First-principles data

We ran r2SCAN+rVV10 on NaZnF3 in Pnma (+3% biaxial strain in the (001) plane, other dimensions held) and found that its computed bandgap energy is 4.4 eV.